formula & system & method & remark & result \\
\hline
Al$_{2}$O$_{3}$(0001) (α phase, clean surface) & C atom (in C6H16NSi; bonded to 3 H and C; one of 4 alike) of the adsorbed product of the step SiH3* → SiH2* + H* (earlier: SiH3(NiPr2) dissociates at its bond to NiPr2), θ = 0.73 nm⁻² & PBEsol ΔSCF on r²SCAN+rVV10 geometries & its lab check passed, but had no case like this; the product may have lower forms & C 1s BE (vs. E$_{vac}$ of the adsorbate-free surface, one-point calibration to experiment) 289.14 eV \\
α-cristobalite SiO$_{2}$(101) with 4.9 Q³ silanols/nm² & C atom (in a molecule with no bond to the surface; bonded to O and 2 C; one of 4 alike) of intact adsorbed Ni(acac)2, θ = 0.61 nm⁻² & HSE06 ΔSCF on r²SCAN+rVV10 geometries & its lab check passed, but had no case like this; less sure, as electrons probably drifted into a level that the hole pulls down & C 1s BE (vs. E$_{vac}$ of the adsorbate-free surface, one-point calibration to experiment) 292.89 eV \\
1 ML H(fcc)/Ru(0001) & C atom (in a molecule with no bond to the surface; bonded to 3 H and C) of intact adsorbed HexSH, θ = 0.99 nm⁻² & r²SCAN ΔSCF on r²SCAN+rVV10 geometries & its lab check passed, but had no case like this; the hole is probably overscreened in this small cell & C 1s binding energy (referenced to the Fermi level, calibrated to one measured line) 284.19 eV \\
aminated m-HfO$_{2}$(001) with 3.8 bridging NH$_{2}$/nm² and 3.8 bridging OH/nm² & C atom (bonded to 2 O, and to O of the surface) of intact adsorbed CO2, θ = 0.95 nm⁻² & PBEsol ΔSCF on r²SCAN+rVV10 geometries & its lab check passed, but had no case like this; the surface is metastable, as it has a lower form; at best metastable, as a reacted form is lower; less sure, as electrons probably drifted into a level that the hole pulls down & C 1s BE (vs. E$_{vac}$ of the adsorbate-free surface, one-point calibration to experiment) 293.38 eV \\